Computed values

| compound | space group | theory | result | experiment |
|---|---|---|---|---|
| orthorhombic PtSi | - | r²SCAN | density 12.29 g cm⁻³; E$_{compound}$ − E$_{competing}$ phases -32 meV atom⁻¹; cohesive energy (E$_{coh}$) 5.86 eV/atom; DOS at E$_{F}$ 0.22 per eV per atom | density = 12.394 g/cm³ (MnP type, X-ray density) |
| ScZr$_{5}$CuTe$_{2}$ (scandium zirconium copper telluride) | Amm2, No. 38 | r²SCAN+rVV10 | density 7.07 g cm⁻³; E$_{compound}$ − E$_{competing}$ phases 8 meV atom⁻¹; cohesive energy (E$_{coh}$) 5.43 eV/atom; DOS at E$_{F}$ 0.70 per eV per atom | - |
| PbSnS2 | P21/m | r²SCAN+rVV10 | density 6.39 g cm⁻³; E$_{compound}$ − E$_{competing}$ phases 15 meV atom⁻¹; cohesive energy (E$_{coh}$) 3.76 eV/atom | PbSnS2 (teallite, GeS type, Pnma): density = 6.501 g/cm³ (298 K, X-ray diffraction) |
| HgCu$_{2}$SiTe$_{4}$ | Pmn2$_{1}$, No. 31 | r²SCAN | density 6.44 g cm⁻³; E$_{compound}$ − E$_{competing}$ phases 4 meV atom⁻¹; cohesive energy (E$_{coh}$) 2.89 eV/atom | HgCu2SiTe4 (tetragonal, I-42m): density = 6.5416 g/cm³ (calculated from X-ray cell) |
| YGaTe$_{2}$ (yttrium gallium telluride) | R$\bar{3}$m, No. 166 | r²SCAN+rVV10 | density 5.60 g cm⁻³; E$_{compound}$ − E$_{competing}$ phases 92 meV atom⁻¹; cohesive energy (E$_{coh}$) 4.16 eV/atom | - |
| Zr3GeO | Cmcm | r²SCAN | density 7.17 g cm⁻³; E$_{compound}$ − E$_{competing}$ phases 27 meV atom⁻¹; cohesive energy (E$_{coh}$) 6.38 eV/atom; DOS at E$_{F}$ 0.35 per eV per atom | - |
| TlGaSi2O6 | P1 | r²SCAN | density 4.58 g cm⁻³; E$_{compound}$ − E$_{competing}$ phases 2 meV atom⁻¹; cohesive energy (E$_{coh}$) 5.61 eV/atom | - |
| ordered Rb$_{0.75}$Na$_{2.25}$Bi | Pm$\bar{3}$m, No. 221 | r²SCAN+rVV10 | density 4.45 g cm⁻³; E$_{compound}$ − E$_{competing}$ phases 9 meV atom⁻¹; cohesive energy (E$_{coh}$) 1.93 eV/atom | - |